DFT results

PBEsol on HSE06 geometries predicts that a substitutional sodium impurity (Na_C) in cubic diamond (carbon) (charge -1, spin 1, about C2v symmetry, nucleus: Na with 12 C at 1.87 to 2.57 Å, part of the defect, 1.87 Å from the atom with the most spin) (remark: not a gapped ground state in this method; the isotropic part lacks core polarization) has an isotropic hyperfine constant A_iso of ²³Na of -10.0 MHz and an anisotropic ²³Na hyperfine constant b (A∥ = a + 2b) of -5.75 MHz.

HSE06 hybrid DFT predicts that a substitutional sodium impurity at the magnesium site adjacent to a substitutional titanium impurity at the magnesium site (Na_Mg–Ti_Mg) in periclase (magnesia) (charge 0, spin 1/2, about Cs symmetry, nucleus: Na with 6 O at 2.19 to 2.24 Å, part of the defect, 2.97 Å from the atom with the most spin) (remark: the isotropic part lacks core polarization) has an isotropic hyperfine constant A_iso of ²³Na of -0.18 MHz and an anisotropic ²³Na hyperfine constant b (A∥ = a + 2b) of 0.81 MHz.